With HSE06 on r2SCAN geometries, we obtain for hexagonal SiC (4H, P6₃mc) with 1.3×10²¹ Cd atoms/cm³ occupying 2.78% of the C positions (ordered array of neutral impurities on hexagonal (h) sites, 4 nearest-neighbor Si, pure host's r2SCAN lattice, local symmetry 3m, spin-orbit coupling neglected) (remark: not checked against measurements; another form is close in energy, and other methods may prefer it) a total magnetic moment per dopant of 0.50 μB, a spin magnetic moment at the Cd site of 0.10 μB and a magnetic moment on the neighbours of Cd of 0.11 μB.

With HSE06 on r2SCAN geometries, we obtain for GaAlAs2:C (P-4m2, 12.5% of Ga sites, [C] = 1.4×10²¹ cm⁻³) (ordered alloy phase, periodic dopants in the neutral charge state, undoped r2SCAN lattice vectors, spin-orbit effects omitted) (remark: not checked against measurements; unreliable, as the coarse k-mesh may polarize the carriers falsely; its carriers are neither clearly free nor bound) a total magnetic moment per dopant of 0.50 μB, a spin magnetic moment at the C site of 0.06 μB and a magnetic moment on the neighbours of C of 0.10 μB.

Calculations on 4H-SiC (P63mc) with Tl on 6.25% of the Si sites (3.0×10²¹ cm⁻³) (periodic array of neutral dopants, site beside 4 C (hexagonal), at the undoped r2SCAN lattice, site symmetry 3m, no spin-orbit coupling) with HSE06 on r2SCAN geometries (remark: not checked against measurements; another form is close in energy, and other methods may prefer it) yield a total magnetic moment per dopant of 0.78 μB, a spin magnetic moment at the Tl site of 0.09 μB and a magnetic moment on the neighbours of Tl of 0.40 μB.

With DFT (r2SCAN), we obtain for 3C-SiC (F-43m) with V on 3.12% of the Si sites (1.5×10²¹ cm⁻³) (periodic array of neutral dopants, at the undoped r2SCAN lattice, site symmetry -42m, no spin-orbit coupling) (remark: not checked against measurements; another form is close in energy, and other methods may prefer it) a total magnetic moment per dopant of 1 μB, a spin magnetic moment at the V site of 0.96 μB and a magnetic moment on the neighbours of V of -0.08 μB.

Calculations on the F-43m phase of GaAs with Pb-for-Ga substitution at 6.25% of the Ga positions (doping level 1.4×10²¹ cm⁻³) (without spin-orbit coupling, periodic arrangement of neutral dopant atoms, undoped bulk r2SCAN cell dimensions) with TASK on r2SCAN geometries (remark: not checked against measurements; its carriers are neither clearly free nor bound) yield a total magnetic moment per dopant of 0.83 μB, a spin magnetic moment at the Pb site of 0.13 μB and a magnetic moment on the neighbours of Pb of 0.35 μB.

With DFT (r2SCAN), we obtain for Zn2SnO4 (P4122) with W replacing 6.25% of the Zn atoms, i.e. 1.5×10²¹ W atoms per cm³ (periodic neutral impurity centers of point group 2, first coordination shell of 6 O, pristine r2SCAN lattice vectors, non-SOC calculation) (remark: not checked against measurements) a total magnetic moment per dopant of 3 μB, a spin magnetic moment at the W site of 2.27 μB and a magnetic moment on the neighbours of W of 0.12 μB.

With r2SCAN on r2SCAN+rVV10 geometries, we obtain for 2H-MoS2 (P63/mmc) with a substitutional I_S density of 3.7×10²⁰ cm⁻³ (1% of the S sublattice) (ordered uncharged dopants in a bulk layered crystal, r2SCAN+rVV10-optimized lattice of the undoped material, spin-orbit effects ignored) (remark: not checked against measurements; its carriers are neither clearly free nor bound) a total magnetic moment per dopant of 0.89 μB, a spin magnetic moment at the I site of 0.05 μB and a magnetic moment on the neighbours of I of 0.59 μB.

With LAK on r2SCAN geometries, we obtain for diamond (Fd-3m) with Al on 0.781% of the C sites (1.4×10²¹ cm⁻³) (periodic array of neutral dopants, at the undoped r2SCAN lattice, no spin-orbit coupling) (remark: not checked against measurements; its carriers are neither clearly free nor bound) a total magnetic moment per dopant of 0.84 μB, a spin magnetic moment at the Al site of 0.08 μB and a magnetic moment on the neighbours of Al of 0.25 μB.